Computed values

- Br5 Fr2 Sc1 (space group P4/mmm): r2SCAN+rVV10 energy of formation -2.01 eV/atom